DFT results

## Si solute at the Σ13 (431)/[-111] symmetrical tilt grain boundary of fcc Cu, solute on the most highly compressed Cu site, 0.98 nm² of boundary per solute atom
DFT (r2SCAN) results
remark: this method missed its lab check
E_seg vs. substitutional solute in bulk Cu (E_seg < 0: segregation favored): -0.05 eV